Calculated properties

MgGaCrO4 in P4122 by r2SCAN+U → energy above hull 22 meV/atom, density 4.80 g/cm³
TlSr2Nb3O10 in P4/mmm by r2SCAN meta-GGA → mean Bader charge (Tl) 0.85 e, mean Bader charge (Sr) 1.64 e, mean Bader charge (Nb) 2.84 e, mean Bader charge (O) -1.27 e
Rb$_2$Al$_2$P$_2$O in C2/m by r2SCAN meta-GGA → field gradient Vzz (Rb) 2.33 ×10²¹ V/m², field gradient's asymmetry (Rb) 0.76, quadrupole coupling size (Rb) 7.52 MHz, highest NQR line (Rb) 4.11 MHz, field gradient Vzz (Al) -1.37 ×10²¹ V/m², field gradient's asymmetry (Al) 0.51
CoNi$_4$Rh$_4$ in I4/mmm by r2SCAN meta-GGA → net magnetic moment 0.98 μB per atom
Ti3TaAl2 in P-3m1 by r2SCAN meta-GGA → mean Bader basin volume (Ti) 12.3 Å³, mean Bader basin volume (Ta) 22.7 Å³, mean Bader basin volume (Al) 19.5 Å³
Pb$_2$Cd$_3$(SeO$_3$)$_4$I$_2$ in P2/c by r2SCAN meta-GGA → field gradient Vzz (Pb) -9.65 ×10²¹ V/m², field gradient's asymmetry (Pb) 0.44, field gradient Vzz (I) -6.69 ×10²¹ V/m², field gradient's asymmetry (I) 0.69, quadrupole coupling size (I) 111 MHz, highest NQR line (I) 31.0 MHz
Sr$_2$Au$_4$ZnGa$_3$ in P$\bar{4}$m2 by r2SCAN meta-GGA → permittivity at 633 nm (ε1) -11, permittivity at 633 nm (ε2) 21
Pu$_3$BiH$_3$ in Pm$\bar{3}$n by r2SCAN meta-GGA → wavelength (dip in reflectance) 520 nm, reflectance (dip in reflectance) 28 %
SrTi(PO$_4$)$_2$ in C2/m by r2SCAN meta-GGA → shear modulus 51.4 GPa, Young's modulus 126 GPa, Poisson ratio 0.22, density 3.48 g/cm³, hydrostatic bulk modulus 66.4 GPa, universal anisotropy index 0.87 [observed: SrTi(PO4)2 (C2/c): density 3.492 g/cm³ (single crystal, 298 K, X-ray density, single-crystal X-ray diffraction)]
KSn$_4$(PO$_4$)$_3$ in R3c by r2SCAN meta-GGA → elastic constant (C11) 35.7 GPa, elastic constant (C12) 3.3 GPa, elastic constant (C13) 6.9 GPa, elastic constant (C33) 33.3 GPa, elastic constant (C44) 15.9 GPa, elastic constant (C14) -0.3 GPa
Sr$_2$HfS$_4$ in P2$_1$/m by r2SCAN+rVV10 → volume 27.0 Å³ per atom
Fr$_4$PdSi$_2$O$_7$ in P$\bar{1}$ by r2SCAN shifted to the HSE06 gap → refractive index at long wavelengths 1.73, electronic permittivity 2.99, refractive index at 589 nm 1.76, birefringence at long wavelengths 0.105, birefringence at 589 nm 0.121, Abbe number 39